Formula; Space group; System; Functional; Calculated E_gap [eV]
Nb2SiO7; P21; spin-paired calculation; r2SCAN+rVV10; 3.18
Na5RuO4; C2/m; -; HSE06 hybrid DFT; 3.27
PbMgO(CO3); Pnma; -; HSE06 hybrid DFT; 3.90
NiCoMnMo4B7N7SeS7Br3Cl3; P-3; -; HSE06 hybrid DFT; 1.52